{"compound": "MnRh6Cd3In2", "space_group": "Cmmm", "method": "PBEsol+DMFT", "maximum dynamically screened moment of a d shell in the paramagnetic state [μB]": 4.115, "largest instantaneous d-electron local moment [μB]": 4.200}
{"compound": "Ti4TaAl5", "space_group": "P2/m, no. 10", "method": "r2SCAN", "mean density of states in a window of roughly ±0.2 eV centred on EF [states/eV per atom]": 0.711}
{"compound": "RbLiTe", "space_group": "P4/nmm, no. 129", "system": "barium-for-rubidium substitution, 1 in 16", "method": "r²SCAN+D3(BJ)", "remark": "doubtful: the moment doesn't fit the electron count, so bands are partly filled on this k-mesh", "net μ_spin per cell [μB]": 0.751, "highest spin magnetic moment among all atomic sites [μB]": 0.200}
{"compound": "Mg2Rh6C", "space_group": "Fm-3m, no. 225", "system": "germanium-for-carbon substitution, 1 in 4", "method": "r²SCAN-L", "remark": "doubtful: it includes the strain energy of another functional's geometry", "substitutional energy [eV]": 1.65}
{"compound": "Ta3Au2(001) surface", "space_group": "I4/mmm, no. 139", "system": "7.6 Å film", "method": "LDA", "mean density of states in a window of roughly ±0.2 eV centred on EF [states/eV per atom]": 0.992}
{"compound": "Cs2SCl4Br2", "space_group": "I4/mmm, no. 139", "method": "PBEsol", "ΔEf [eV per atom]": -1.10}
{"compound": "ZrMoS4", "space_group": "P-3m1, no. 164", "system": "neutral sulfur vacancy defect (site 3 of 4), 48-atom cell, from the pure elements", "method": "MS1", "remark": "doubtful: it includes the strain energy of another functional's geometry", "ΔEf [eV]": 3.32}
{"compound": "Mg2Y2Ag3Au", "space_group": "I4mm, no. 107", "method": "LDA", "remark": "doubtful: it includes the strain energy of another functional's geometry", "ΔE_mix vs. P4/mmm MgYAu2 and P4/mmm MgYAg2 [meV per atom]": -6.773}
{"compound": "InBi", "space_group": "I4/m, no. 87", "system": "neutral bismuth vacancy defect, 24-atom cell, In-rich", "method": "PET-OMAD-S (machine-learned potential)", "ΔEf [eV]": 0.64}
{"compound": "Fe2CoSn3", "space_group": "Cmmm, no. 65", "system": "gallium-for-cobalt substitution, 1 in 6", "method": "PBEsol", "mean density of states in a window of roughly ±0.4 eV centred on EF [states/eV per atom]": 0.859, "spin polarisation near the Fermi level [%]": -36.71, "net μ_spin per cell [μB]": 15.43, "highest spin magnetic moment among all atomic sites [μB]": 1.733}
{"compound": "ScTiIrCo", "space_group": "F-43m", "system": "neutral Ir vacancy, 32-atom cell", "method": "LDA", "mean density of states in a window of roughly ±0.4 eV centred on EF [states/eV per atom]": 0.797, "spin polarisation near the Fermi level [%]": 2.25, "net μ_spin per cell [μB]": 1.669, "highest spin magnetic moment among all atomic sites [μB]": 0.619}
{"compound": "Ca2MgPd2", "space_group": "Immm", "system": "(100) surface, 6.5 Å film", "method": "mBEEF", "vacuum work function [eV]": 3.53}
{"compound": "Pt2AuZn6", "space_group": "C2/m, no. 12", "method": "MACE-MPA-0 (machine-learned potential)", "bulk elastic modulus [GPa]": 113}
{"compound": "Y2PdGe2", "space_group": "P4/mbm", "method": "BLYP", "mean density of states in a window of roughly ±0.2 eV centred on EF [states/eV per atom]": 0.646}
{"compound": "Ga4NP2As", "space_group": "Cm, no. 8", "system": "carbon-for-nitrogen substitution, 1 in 4", "method": "r2SCAN", "length of lattice vector a [angstrom]": 12.37, "lattice parameter b [angstrom]": 3.671, "c lattice constant [angstrom]": 6.540, "average distance from the dopant site to its 4 nearest neighbors [angstrom]": 2.024, "relative change in mean atomic volume [%]": 0.164}
{"compound": "YAgS2", "space_group": "C2/m", "system": "(001) surface, 12.2 Å film", "method": "r²SCAN+D3(BJ)-ATM+SOC", "ionisation energy [eV]": 5.51}